{"compound": "Mo substitution for W at the (112)[1-10] symmetric tilt GB in C11b-type WSi2", "system": "lowest-energy site, one solute atom per 0.82 nm²", "method": "r2SCAN meta-GGA", "nearest Si neighbor distance of the Mo solute [angstrom]": 2.45, "nearest W neighbor distance of the Mo solute [angstrom]": 3.16, "Bader charge of solute Mo [e]": 0.20, "Voronoi volume VV of solute Mo [Å^3]": 14.5}